Computed values

Formula	Symmetry	Theory	Enthalpy of formation [eV per atom]
RbTh2(PO4)3	R-3c	DFT (r2SCAN)	-3.1
TlNaCl4	P4/nbm	DFT (r2SCAN)	-1.2
Fe5Co4Si3	P3m1	DFT (r2SCAN)	-0.4
GaAg2S2Cl	Cmc21	r²SCAN+rVV10	-0.6